Simulation summary

Compound & Space group & System & Method & Formation energy with Fermi level at valence band top (charge +1) [eV] \\
\hline
YWN$_{3}$ & C2/c & Zr incorporated on the Y sublattice, Wyckoff position 4e (0, 0.09, 0.25), at the chemical potential limit most favorable to the defect & r²SCAN with HSE06 band edges & -1.74 \\